Relaxed structures from a DFT study of the reaction W-O + HF → W-F + H-O of one molecule with one W-O bond in amorphous WO3

They can include metastable forms, forms that only their symmetry keeps from distorting, and reference structures, such as a clean host or a free molecule. Many lattices were held, and may come from another functional. Learned potentials proposed many of the starting structures, and made any amorphous part.

A cell of the film after the reaction (1 F, 1 H, 81 O and 27 W atoms), relaxed in r2SCAN+rVV10:
110
Lattice="13.3709 -1.4436 -0.6375 -1.4466 11.2492 -0.8458 -0.6031 -0.8131 14.2125" pbc="T T T"
O 10.519 9.158 -0.871
W 5.039 8.353 -0.699
O 6.485 4.586 -0.588
O 1.691 6.715 -0.607
O 10.93 0.521 -0.538
O 12.243 4.453 -0.299
O -0.265 8.339 -0.337
W 1.46 8.789 -0.109
O 3.383 8.479 0.118
O 5.779 7.071 0.156
O 5.877 9.767 0.173
O 1.963 1.93 0.278
W 7.065 0.342 0.421
O 1.383 10.532 0.408
O 4.435 2.775 0.689
W 3.6 1.141 1.068
O 5.31 0.452 1.312
O 7.989 1.136 1.592
O 1.414 8.295 1.86
H 5.56 7.283 1.952
O 3.097 1.402 2.783
F 7.364 6.654 2.823
O 5.195 7.545 2.824
O 3.377 9.937 3.126
W 1.828 9.271 3.335
O 0.714 10.713 3.49
W 6.208 6.928 4.29
O 3.221 3.265 4.46
O 6.837 5.191 4.643
O 4.471 5.838 4.567
W 2.497 1.373 4.72
O 1.768 8.278 4.836
O 7.683 7.808 4.985
O 5.137 8.512 5.088
O 0.933 1.854 5.184
O 2.085 5.718 5.525
W 3.649 4.592 5.568
O -0.354 6.865 5.873
O 7.928 3.04 6.024
O 3.421 1.128 6.146
O 5.232 4.05 6.345
W 7.157 4.495 6.402
W 1.234 7.127 6.405
O 8.515 5.794 6.52
O 5.98 6.694 6.532
W 8.115 7.661 6.892
W 4.957 8.332 6.878
O 3.31 7.632 6.964
O 9.649 8.374 7.027
O 2.783 4.121 7.203
O 6.874 8.975 7.205
O 0.866 8.827 7.307
O 4.579 10.028 7.597
O 1.215 6.058 7.998
O 8.169 0.663 8.315
O 11.833 4.191 8.295
O 7.199 4.471 8.313
O 0.477 3.445 8.605
W 0.017 9.822 8.607
O 7.793 6.991 8.711
W 1.835 4.446 8.771
O 5.166 7.76 8.883
O 0.204 -0.385 9.002
O 5.296 1.235 9.125
O -1.097 8.326 9.103
O 2.767 0.095 9.208
W 7.028 0.114 9.437
O 3.015 2.914 9.431
W 11.483 5.47 9.356
O 3.44 5.662 9.431
O 9.694 5.411 9.473
W 7.593 5.543 9.836
W 3.753 1.385 10.026
W 4.375 6.943 10.224
O 5.854 5.641 10.308
O 0.648 9.842 10.342
O 2.993 8.225 10.357
O 7.899 -0.955 10.561
O 1.444 4.858 10.706
O 7.256 1.507 10.783
O 7.953 3.997 10.856
O 11.09 7.294 10.927
O 8.748 9.013 10.967
O 4.463 -0.219 11.132
O 9.702 0.809 11.327
W 2.329 9.734 11.344
O 8.053 6.581 11.363
O 2.206 1.406 11.516
O 4.664 2.344 11.505
O 10.367 3.323 11.543
W 8.67 2.44 11.569
O -1.05 6.329 11.554
O 5.264 7.594 11.826
W 9.623 7.513 11.876
O 3.308 6.154 12.155
W 9.363 -0.696 12.339
O -0.476 0.795 12.29
W 1.971 4.898 12.441
O 1.218 8.397 12.386
O 3.724 9.467 12.497
W 11.281 4.62 12.57
O 0.553 3.413 12.732
W 0.929 1.641 12.758
O 9.9 5.717 12.888
O 7.753 -0.807 13.247
O 8.286 2.416 13.221
O 3.117 3.684 13.175
W 4.774 2.536 13.316
O 3.124 -0.27 13.434
O 5.814 1.001 13.595

A cell of the film with the gas or its products, at a minimum along the reaction's path (1 F, 1 H, 81 O and 27 W atoms), relaxed in r2SCAN+rVV10:
110
Lattice="11.4241 1.3302 -2.0647 1.1292 13.9252 0.4156 -1.9872 0.5118 13.5165" pbc="T T T"
O 11.55 9.23 -1.209
O 6.886 12.125 -0.584
O 8.872 2.577 -0.396
O 5.24 6.077 0.043
O 4.237 9.654 0.013
O 9.604 11.422 -0.037
O 8.622 14.029 0.04
O 6.976 8.901 0.176
O 1.537 10.395 0.233
W 7.53 1.807 0.299
W 1.715 8.453 0.699
O 4.639 12.509 0.752
O 2.793 6.949 0.978
W 5.585 9.218 1.104
O 6.52 3.118 1.232
W 4.382 6.046 1.512
O 3.911 4.302 1.593
O 8.235 1.365 1.998
O 4.446 1.884 2.094
O 5.148 7.782 2.152
O 5.963 10.666 2.172
O 6.694 13.365 2.221
O 2.138 9.242 2.377
W 5.27 12.459 2.476
O 0.888 11.741 2.685
O 1.653 2.368 2.796
W 5.447 3.434 2.754
O 5.738 5.244 2.834
O 4.175 13.804 3.216
O 9.915 9.666 3.256
O 3.61 11.308 3.303
W 3.084 1.677 3.381
O 3.204 6.274 3.5
W 1.944 10.727 3.545
O 6.767 2.608 3.745
W 8.299 1.313 3.866
O 10.369 6.186 3.989
O 4.139 3.154 4.118
O 10.664 13.884 4.263
O 9.475 2.516 4.413
O 5.957 12.062 4.414
O 8.101 13.744 4.538
O 0.581 6.702 4.606
O 1.007 9.415 4.622
W 2.396 5.968 5.009
O 1.478 4.355 5.115
O 2.848 1.137 5.193
O 8.505 11.155 5.295
O 1.78 11.652 5.362
W 0.147 8.158 5.63
W 7.161 12.567 5.605
O 7.896 1.34 5.892
O 3.814 5.212 6.013
O 2.429 7.396 6.163
W 10.092 11.566 6.157
O 0.516 2.2 6.251
O 6.325 14.134 6.287
W 0.299 4.035 6.666
W 3.85 1.117 6.79
O 0.047 10.071 6.939
W 1.088 11.899 7.017
O 8.864 12.866 6.989
O 6.488 11.655 7.122
O 3.224 2.889 7.201
O 10.361 10.39 7.343
O 1.393 13.653 7.326
O 0.222 7.511 7.415
O 1.447 5.137 7.626
W 9.884 14.453 7.634
W 3.94 4.567 7.765
W -0.129 1.393 7.899
O 5.626 4.432 7.881
O 5.256 1.608 8.002
O 2.328 11.248 8.087
O 4.242 13.807 8.11
O -0.589 3.19 8.188
W 1.822 7.118 8.396
O 3.535 6.269 8.454
O 2.514 8.78 8.717
O -0.223 11.813 8.669
O 1.275 1.375 8.848
O 4.841 10.583 9.032
W 6.514 11.38 9.04
O 10.372 12.955 9.04
O 7.25 13.14 9.047
O 9.012 15.133 9.014
O 7.729 10.202 9.07
O -0.087 14.268 9.538
O 3.605 3.874 9.628
O 1.165 6.71 9.901
W 3.146 10.219 9.912
W 7.163 14.783 9.954
O 6.294 2.668 10.253
O 1.404 10.374 10.61
O 3.413 11.925 10.826
O 5.683 14.469 10.836
W 4.906 3.693 10.885
O 6.437 11.764 10.943
O 3.781 9.15 11.058
O 5.494 5.233 11.281
O 8.072 13.861 11.426
H 9.885 14.516 11.858
O 3.091 14.574 11.892
W 0.267 10.917 12.043
O 1.303 12.419 12.205
O 0.03 9.023 12.34
O 4.265 2.859 12.362
W 6.73 12.909 12.42
W 3.137 12.958 12.371
F -0.862 13.74 13.58

A cell of the film with the gas or its products, at a minimum along the reaction's path (1 F, 1 H, 81 O and 27 W atoms), relaxed in r2SCAN+rVV10:
110
Lattice="11.4241 1.3302 -2.0647 1.1292 13.9252 0.4156 -1.9872 0.5118 13.5165" pbc="T T T"
O 11.545 9.239 -1.205
O 6.858 12.128 -0.586
O 8.86 2.58 -0.399
O 5.223 6.061 0.028
O 4.243 9.652 -0.007
O 9.568 11.401 -0.041
O 8.618 14.023 0.026
O 6.979 8.89 0.154
O 1.545 10.393 0.229
W 7.519 1.801 0.288
F 1.266 13.276 0.371
W 1.71 8.454 0.69
O 4.617 12.498 0.757
O 2.785 6.95 0.972
W 5.589 9.211 1.083
H 1.066 12.724 1.11
O 6.5 3.103 1.222
W 4.373 6.037 1.5
O 3.893 4.295 1.587
O 8.226 1.361 1.988
O 4.429 1.872 2.096
O 5.147 7.775 2.129
O 5.969 10.661 2.149
O 6.694 13.366 2.196
O 2.145 9.246 2.372
W 5.281 12.452 2.471
O 0.955 11.774 2.627
W 5.429 3.425 2.745
O 1.636 2.336 2.819
O 5.728 5.236 2.819
O 9.908 9.668 3.243
O 4.178 13.78 3.226
O 3.633 11.267 3.334
W 3.076 1.658 3.396
O 3.202 6.278 3.491
W 1.957 10.727 3.536
O 6.755 2.603 3.734
W 8.286 1.313 3.856
O 10.359 6.194 3.973
O 4.127 3.151 4.113
O 10.659 13.887 4.253
O 9.463 2.516 4.406
O 5.974 12.047 4.392
O 8.102 13.742 4.526
O 0.578 6.715 4.591
O 0.986 9.431 4.596
W 2.391 5.976 4.998
O 1.469 4.365 5.101
O 2.853 1.135 5.205
O 8.511 11.149 5.287
O 1.768 11.66 5.34
W 0.14 8.169 5.616
W 7.162 12.562 5.597
O 7.88 1.343 5.886
O 3.806 5.217 6.005
O 2.424 7.407 6.15
W 10.093 11.566 6.149
O 0.505 2.207 6.234
O 6.315 14.119 6.267
W 0.288 4.042 6.65
W 3.867 1.113 6.809
O 0.043 10.072 6.924
W 1.079 11.907 7.001
O 8.859 12.866 6.974
O 6.485 11.646 7.106
O 3.223 2.888 7.196
O 10.364 10.391 7.336
O 1.389 13.658 7.308
O 0.215 7.514 7.399
O 1.437 5.142 7.612
W 9.876 14.455 7.623
W 3.931 4.568 7.756
W -0.139 1.4 7.881
O 5.617 4.435 7.877
O 5.274 1.598 7.989
O 2.317 11.253 8.07
O 4.259 13.803 8.128
O -0.597 3.196 8.173
O 3.523 6.271 8.445
W 1.812 7.122 8.385
O 2.501 8.786 8.708
O -0.226 11.816 8.658
O 1.266 1.379 8.83
O 4.823 10.596 9.017
W 6.502 11.391 9.028
O 10.351 12.945 9.029
O 7.24 13.14 9.038
O 9.023 15.136 9.014
O 7.718 10.214 9.071
O -0.095 14.27 9.519
O 3.595 3.875 9.62
O 1.152 6.715 9.889
W 3.138 10.226 9.899
W 7.177 14.779 9.978
O 6.298 2.674 10.242
O 1.39 10.376 10.599
O 3.39 11.928 10.824
O 5.667 14.506 10.818
W 4.898 3.688 10.872
O 6.4 11.765 10.935
O 3.774 9.156 11.043
O 5.478 5.23 11.275
O 8.04 13.829 11.406
O 3.063 14.573 11.895
W 0.249 10.911 12.025
O 1.272 12.423 12.197
O 4.259 2.852 12.349
O 0.01 9.017 12.331
W 6.701 12.895 12.417
W 3.106 12.956 12.371

A cell of the film after the reaction (1 F, 1 H, 81 O and 27 W atoms), relaxed in r2SCAN+rVV10:
110
Lattice="11.4241 1.3302 -2.0647 1.1292 13.9252 0.4156 -1.9872 0.5118 13.5165" pbc="T T T"
H 11.046 12.93 -1.394
O 11.503 9.21 -1.287
W 8.522 12.193 -0.961
O 8.743 2.493 -0.489
O 6.701 12.09 -0.487
O 4.197 9.728 -0.096
O 5.15 5.973 -0.041
O 6.933 8.981 0.124
O 9.265 11.091 0.087
O 8.668 13.844 0.125
W 7.451 1.684 0.252
W 1.677 8.406 0.623
O 4.491 12.586 0.776
O 2.738 6.899 0.929
W 5.521 9.268 1.028
O 6.436 2.987 1.188
W 4.343 5.99 1.455
O 3.854 4.256 1.602
O 8.261 1.355 1.937
O 5.1 7.781 1.999
O 5.864 10.69 2.143
O 4.399 1.848 2.214
O 6.621 13.385 2.165
O 2.133 9.193 2.297
W 5.193 12.496 2.474
O 0.799 11.651 2.555
W 5.428 3.397 2.742
O 5.739 5.217 2.728
O 1.638 2.309 3.13
O 3.532 11.309 3.231
O 9.909 9.576 3.274
O 4.161 13.799 3.342
W 1.882 10.679 3.445
O 3.256 6.299 3.476
W 3.119 1.65 3.62
O 6.819 2.622 3.696
W 8.353 1.352 3.79
O 10.429 6.222 4.031
O 4.2 3.189 4.182
O 10.683 13.872 4.225
O 9.567 2.53 4.287
O 5.953 12.108 4.414
O 0.931 9.39 4.518
O 8.123 13.764 4.45
O 0.626 6.688 4.585
W 2.463 6 4.996
O 1.536 4.387 5.113
O 8.507 11.169 5.244
O 1.754 11.605 5.253
O 3.029 1.111 5.408
W 7.21 12.62 5.548
W 0.154 8.131 5.604
O 7.986 1.372 5.8
O 3.857 5.238 6.015
O 2.473 7.447 6.119
W 10.115 11.552 6.082
O 0.599 2.231 6.159
O 6.508 14.227 6.308
W 0.374 4.058 6.654
O 0.062 10.037 6.862
W 1.108 11.884 6.916
O 8.924 12.894 6.897
W 4.127 1.073 7.028
O 6.554 11.784 7.136
O 1.465 13.638 7.164
O 3.418 2.863 7.273
O 10.358 10.377 7.274
O 0.276 7.497 7.391
W 9.992 14.452 7.506
O 1.521 5.145 7.625
W 0.016 1.365 7.772
W 3.986 4.596 7.778
O 5.669 4.504 7.912
O 2.352 11.252 7.993
O 5.465 1.507 8.229
O -0.457 3.139 8.166
O 4.6 13.657 8.278
O 3.584 6.333 8.427
W 1.877 7.153 8.388
O -0.155 11.773 8.602
O 1.456 1.293 8.671
O 2.542 8.831 8.698
O 9.154 15.174 8.871
O 4.836 10.734 8.986
W 6.535 11.557 9.037
O 10.376 12.913 8.957
O 7.701 10.338 9.136
O 7.482 13.18 9.253
O 0.046 14.238 9.401
O 3.52 3.984 9.636
W 3.2 10.286 9.849
O 1.226 6.746 9.896
O 6.136 2.859 10.157
W 7.599 14.827 10.241
O 1.424 10.401 10.568
O 3.346 11.978 10.84
W 4.751 3.699 10.947
O 3.853 9.223 10.988
O 6.211 11.787 10.972
O 6.122 14.463 11.123
F 9.053 15.42 11.289
O 5.293 5.213 11.49
O 8.224 13.29 11.636
O 3.028 14.596 11.876
W 0.259 10.866 11.962
O 1.167 12.477 12.182
O 4.163 2.646 12.332
O 0.019 8.976 12.268
W 2.982 12.984 12.376
O -0.491 10.86 13.674

A cell of the film after the gas was taken out (81 O and 27 W atoms), relaxed in r2SCAN+rVV10:
108
Lattice="11.4241 1.3302 -2.0647 1.1292 13.9252 0.4156 -1.9872 0.5118 13.5165" pbc="T T T"
O 11.525 9.254 -1.201
O 6.867 12.134 -0.586
O 8.876 2.575 -0.395
O 5.199 6.079 0.022
O 4.227 9.672 -0.025
O 9.579 11.408 -0.038
O 8.621 14.026 0.036
O 6.961 8.889 0.154
O 1.545 10.4 0.237
W 7.535 1.803 0.299
W 1.696 8.459 0.706
O 4.625 12.518 0.757
O 2.759 6.942 0.983
W 5.567 9.219 1.073
O 6.524 3.118 1.227
W 4.357 6.042 1.5
O 3.902 4.295 1.587
O 8.236 1.363 2
O 4.458 1.88 2.102
O 5.121 7.788 2.123
O 5.957 10.66 2.143
O 6.702 13.357 2.21
O 2.14 9.24 2.38
W 5.277 12.455 2.475
W 5.451 3.439 2.748
O 0.91 11.748 2.704
O 1.662 2.358 2.801
O 5.732 5.251 2.812
O 4.192 13.801 3.228
O 9.928 9.667 3.267
O 3.625 11.301 3.308
W 3.096 1.677 3.393
O 3.205 6.268 3.499
W 1.958 10.724 3.555
O 6.771 2.616 3.742
W 8.295 1.309 3.869
O 10.379 6.199 4.003
O 4.144 3.166 4.114
O 10.668 13.885 4.266
O 9.472 2.511 4.424
O 5.976 12.041 4.398
O 8.108 13.743 4.537
O 0.588 6.701 4.609
O 1.021 9.411 4.633
W 2.4 5.965 5.01
O 1.482 4.354 5.124
O 2.858 1.15 5.202
O 8.517 11.151 5.291
O 1.791 11.651 5.37
W 0.16 8.155 5.638
W 7.164 12.558 5.601
O 7.886 1.339 5.901
O 3.822 5.212 6.014
O 2.435 7.393 6.166
W 10.097 11.562 6.16
O 0.514 2.203 6.254
O 6.316 14.115 6.269
W 0.303 4.037 6.679
W 3.869 1.118 6.802
O 0.055 10.07 6.945
W 1.09 11.901 7.019
O 8.864 12.862 6.987
O 6.492 11.644 7.112
O 3.232 2.888 7.208
O 10.363 10.385 7.346
O 1.396 13.655 7.325
O 0.233 7.508 7.425
O 1.459 5.134 7.636
W 9.881 14.447 7.635
W 3.946 4.568 7.766
W -0.132 1.391 7.897
O 5.632 4.429 7.886
O 5.287 1.603 7.979
O 2.327 11.252 8.094
O 4.258 13.812 8.125
O -0.587 3.191 8.195
W 1.834 7.117 8.403
O 3.549 6.272 8.454
O 2.52 8.783 8.72
O -0.222 11.814 8.674
O 1.271 1.37 8.85
O 4.834 10.596 9.024
W 6.512 11.389 9.037
O 10.371 12.94 9.043
O 7.244 13.141 9.039
O 9.038 15.13 9.035
O 7.728 10.212 9.078
O -0.089 14.264 9.537
O 3.605 3.877 9.63
O 1.188 6.707 9.912
W 3.149 10.226 9.909
W 7.168 14.782 9.969
O 6.303 2.673 10.247
O 1.404 10.373 10.612
O 3.397 11.934 10.827
O 5.661 14.511 10.811
W 4.907 3.689 10.883
O 6.412 11.768 10.94
O 3.791 9.161 11.055
O 5.492 5.229 11.284
O 8.041 13.844 11.407
O 3.07 14.581 11.899
W 0.268 10.903 12.043
O 1.273 12.439 12.21
O 0.014 9.015 12.345
O 4.27 2.854 12.361
W 6.714 12.904 12.422
W 3.115 12.962 12.372

A cell of the film with the gas or its products, at a minimum along the reaction's path (1 F, 1 H, 81 O and 27 W atoms), relaxed in r2SCAN+rVV10:
110
Lattice="13.3709 -1.4436 -0.6375 -1.4466 11.2492 -0.8458 -0.6031 -0.8131 14.2125" pbc="T T T"
O 10.419 9.133 -0.902
W 4.945 8.333 -0.72
O 10.838 0.505 -0.553
O 6.424 4.579 -0.629
O 12.177 4.44 -0.377
O -0.351 8.349 -0.397
W 1.374 8.794 -0.154
O 5.677 7.006 0.027
O 3.279 8.45 0.099
O 1.881 1.942 0.224
O 5.781 9.75 0.182
W 6.977 0.339 0.379
O 1.313 10.537 0.382
O 4.355 2.786 0.636
W 3.517 1.152 1.018
O 5.226 0.466 1.276
O 7.908 1.124 1.549
O 1.254 8.285 1.818
H 6.448 9.751 2.013
O 6.129 7.343 2.639
O 3.018 1.45 2.728
F 6.706 10.081 2.852
O 3.359 9.738 3.008
W 1.751 9.249 3.272
O 2.203 -0.479 4.308
W 6.092 7.079 4.312
O 3.143 3.351 4.373
O 4.378 5.956 4.437
O 6.833 5.363 4.545
W 2.506 1.432 4.684
O 1.655 8.281 4.784
O 7.65 7.848 4.962
O 5.012 8.542 5.065
O 0.957 1.866 5.241
W 3.597 4.681 5.465
O 2.016 5.769 5.465
O 7.921 3.161 5.885
O -0.454 6.854 5.854
O 3.519 1.221 6.052
O 5.207 4.137 6.174
W 7.128 4.595 6.288
W 1.132 7.15 6.371
O 8.475 5.883 6.473
O 5.875 6.739 6.651
O 3.218 7.679 6.947
W 8.062 7.746 6.873
W 4.876 8.337 6.901
O 9.589 8.47 7.023
O 2.793 4.195 7.13
O 0.763 8.852 7.247
O 6.8 9.043 7.155
O 4.506 10.052 7.6
O 1.161 6.075 7.947
O 11.778 4.221 8.224
O 7.133 4.525 8.207
O 8.109 0.703 8.298
O 0.466 3.449 8.479
W -0.058 9.853 8.568
W 1.813 4.456 8.694
O 7.744 7.043 8.68
O 5.086 7.847 8.907
O 0.14 -0.332 8.991
O 5.247 1.25 9.093
O -1.177 8.36 9.055
O 2.717 0.102 9.153
W 11.413 5.488 9.295
W 6.978 0.126 9.415
O 2.976 2.924 9.356
O 9.623 5.422 9.398
O 3.381 5.693 9.384
W 7.528 5.553 9.752
W 3.699 1.395 9.977
O 5.791 5.667 10.237
W 4.307 6.961 10.212
O 2.9 8.236 10.327
O 0.573 9.866 10.299
O 7.862 -0.942 10.534
O 1.387 4.839 10.63
O 7.88 3.989 10.746
O 7.177 1.5 10.783
O 11.008 7.288 10.885
O 8.674 9.016 10.932
O 4.395 -0.209 11.094
O 9.631 0.823 11.328
O 7.983 6.565 11.31
W 2.259 9.741 11.301
O 2.141 1.422 11.454
O 4.596 2.353 11.46
W 8.602 2.458 11.523
O 10.296 3.338 11.46
O -1.118 6.338 11.488
W 9.537 7.504 11.831
O 5.182 7.612 11.805
O 3.215 6.175 12.089
O -0.541 0.795 12.226
W 9.282 -0.7 12.311
O 1.133 8.416 12.348
W 1.89 4.9 12.374
W 11.212 4.624 12.506
O 3.639 9.476 12.474
W 0.861 1.643 12.697
O 0.481 3.413 12.669
O 9.822 5.702 12.841
O 3.051 3.707 13.117
O 7.667 -0.829 13.218
O 8.224 2.491 13.176
W 4.702 2.543 13.272
O 3.04 -0.258 13.39
O 0.991 5.905 13.526
O 5.74 1.003 13.558

A cell of the film with the gas or its products, at a minimum along the reaction's path (1 F, 1 H, 81 O and 27 W atoms), relaxed in r2SCAN+rVV10:
110
Lattice="13.3709 -1.4436 -0.6375 -1.4466 11.2492 -0.8458 -0.6031 -0.8131 14.2125" pbc="T T T"
O 10.451 9.142 -0.899
W 4.997 8.338 -0.715
O 10.872 0.519 -0.558
O 6.474 4.572 -0.631
O 12.203 4.443 -0.372
O -0.304 8.348 -0.382
W 1.426 8.791 -0.149
O 5.729 7.005 0.022
O 3.329 8.46 0.113
O 5.848 9.755 0.137
O 1.927 1.948 0.249
W 7.043 0.336 0.4
O 1.373 10.526 0.4
O 4.405 2.786 0.643
W 3.575 1.152 1.02
O 5.288 0.468 1.285
O 8.004 1.165 1.508
O 1.283 8.275 1.841
O 3.069 1.441 2.736
O 6.111 7.422 2.655
O 3.365 9.746 3.063
W 1.742 9.248 3.291
F 7.197 -0.436 3.774
H 6.375 -0.882 3.897
O 2.195 -0.484 4.297
W 6.09 7.098 4.317
O 3.145 3.358 4.383
O 4.376 5.971 4.439
O 6.837 5.382 4.53
W 2.516 1.436 4.671
O 1.615 8.284 4.791
O 7.649 7.873 4.958
O 5.016 8.565 5.075
O 0.964 1.866 5.223
W 3.602 4.693 5.469
O 2.021 5.781 5.483
O 7.933 3.181 5.866
O -0.456 6.845 5.901
O 3.525 1.203 6.04
O 5.216 4.152 6.168
W 7.139 4.612 6.275
W 1.132 7.146 6.41
O 8.486 5.903 6.454
O 5.883 6.751 6.647
O 3.223 7.692 6.949
W 8.075 7.761 6.868
W 4.883 8.348 6.915
O 9.6 8.491 7.005
O 2.808 4.2 7.136
O 6.81 9.055 7.155
O 0.779 8.858 7.263
O 4.52 10.061 7.61
O 1.181 6.076 7.976
O 11.811 4.215 8.237
O 7.158 4.54 8.193
O 8.13 0.711 8.274
O 0.487 3.444 8.491
W -0.038 9.863 8.59
W 1.838 4.445 8.713
O 7.772 7.054 8.673
O 5.103 7.849 8.907
O 0.153 -0.322 9.031
O 5.27 1.251 9.094
O -1.152 8.357 9.063
O 2.738 0.105 9.163
W 11.444 5.486 9.303
W 7.013 0.137 9.409
O 3.001 2.923 9.36
O 9.652 5.428 9.389
O 3.408 5.686 9.39
W 7.563 5.559 9.743
W 3.728 1.395 9.986
O 5.823 5.672 10.23
W 4.336 6.954 10.217
O 2.921 8.234 10.323
O 0.591 9.872 10.316
O 7.909 -0.933 10.514
O 1.421 4.827 10.646
O 7.911 3.992 10.73
O 7.215 1.51 10.769
O 11.037 7.289 10.892
O 8.706 9.021 10.933
O 4.42 -0.207 11.099
O 9.669 0.835 11.319
O 8.018 6.566 11.304
W 2.297 9.734 11.302
O 2.178 1.425 11.47
O 4.632 2.354 11.46
W 8.642 2.468 11.515
O 10.329 3.358 11.46
O -1.084 6.347 11.498
W 9.566 7.513 11.835
O 5.215 7.616 11.798
O 3.253 6.176 12.089
W 9.318 -0.688 12.306
O -0.5 0.794 12.257
W 1.935 4.895 12.389
O 1.169 8.411 12.354
W 11.247 4.638 12.517
O 3.67 9.479 12.465
W 0.904 1.643 12.722
O 0.523 3.413 12.692
O 9.855 5.713 12.853
O 3.099 3.707 13.127
O 7.701 -0.816 13.195
O 8.261 2.498 13.166
W 4.756 2.531 13.274
O 3.072 -0.264 13.406
O 1.044 5.903 13.546
O 5.782 0.995 13.556

A cell of the film with the gas or its products, at a minimum along the reaction's path (1 F, 1 H, 81 O and 27 W atoms), relaxed in r2SCAN+rVV10:
110
Lattice="13.3709 -1.4436 -0.6375 -1.4466 11.2492 -0.8458 -0.6031 -0.8131 14.2125" pbc="T T T"
W 4.879 8.164 -0.77
O 10.427 8.996 -0.819
O 6.334 4.493 -0.46
O 12.215 4.363 -0.395
O -0.352 8.298 -0.413
O 10.774 0.368 -0.326
W 1.361 8.751 -0.144
O 1.787 1.844 0.131
O 5.604 6.907 0.097
O 3.274 8.379 0.138
O 5.941 9.523 0.189
O 1.276 10.51 0.376
W 7.049 0.41 0.736
O 4.189 2.812 0.673
W 3.421 1.124 1.039
H 6.194 9.275 1.105
O 8.16 1.607 1.16
O 5.113 0.539 1.353
O 1.227 8.31 1.84
F 7.062 -0.022 2.584
O 2.842 1.488 2.715
O 6.112 7.737 2.653
O 3.36 9.717 3.023
W 1.743 9.27 3.294
O 3.164 3.415 4.333
W 6.079 7.26 4.293
O 2.237 -0.435 4.359
O 6.856 5.55 4.412
O 4.385 6.073 4.387
W 2.537 1.49 4.698
O 1.641 8.293 4.799
O 7.622 8.024 4.963
O 4.992 8.673 5.113
O 1.026 1.917 5.359
W 3.642 4.756 5.404
O 2.038 5.796 5.454
O 8.002 3.307 5.65
O -0.449 6.836 5.888
O 3.647 1.292 5.991
O 5.284 4.213 6.034
W 7.19 4.709 6.126
O 8.52 6.01 6.348
W 1.138 7.155 6.388
O 5.906 6.809 6.587
W 8.081 7.83 6.878
W 4.88 8.381 6.942
O 3.238 7.691 6.967
O 9.593 8.587 7.008
O 2.911 4.24 7.104
O 6.802 9.1 7.21
O 0.782 8.843 7.264
O 4.501 10.057 7.712
O 1.212 6.059 7.944
O 7.206 4.566 8.033
O 11.873 4.149 8.207
O 0.559 3.416 8.394
O 8.16 0.685 8.566
O 7.818 7.041 8.641
W 1.89 4.435 8.656
W 0.027 9.824 8.651
O 5.15 7.81 8.898
O -1.088 8.298 9.101
O 0.197 -0.352 9.191
O 2.797 0.049 9.192
O 5.29 1.261 9.164
O 9.69 5.375 9.305
W 11.479 5.411 9.271
O 3.021 2.887 9.352
O 3.427 5.662 9.396
W 6.963 0.086 9.605
W 7.598 5.489 9.648
W 3.733 1.379 10.026
O 5.864 5.612 10.137
W 4.375 6.921 10.205
O 0.697 9.789 10.348
O 3.021 8.217 10.39
O 7.928 3.842 10.505
O 1.424 4.805 10.593
O 7.791 -1.012 10.735
O 10.982 7.257 10.92
O 7.098 1.437 10.994
O 4.5 -0.255 11.146
O 8.567 8.936 11.105
O 8.056 6.399 11.252
O 2.084 1.357 11.438
O 10.298 3.271 11.447
W 2.382 9.727 11.4
O 4.55 2.282 11.544
O -1.101 6.275 11.493
O 9.536 0.77 11.609
W 8.57 2.445 11.567
O 5.25 7.474 11.824
W 9.524 7.428 11.882
O -0.637 0.792 12.148
O 3.206 6.149 12.118
W 1.845 4.84 12.363
O 1.188 8.39 12.383
W 9.186 -0.785 12.547
W 11.217 4.546 12.497
W 0.775 1.611 12.639
O 0.433 3.404 12.629
O 3.698 9.395 12.633
O 9.831 5.613 12.87
O 3.008 3.68 13.088
O 8.169 2.772 13.176
O 7.588 -0.94 13.445
O 3.092 -0.269 13.404
W 4.658 2.432 13.377
O 0.994 5.877 13.533
O 5.644 0.909 13.707
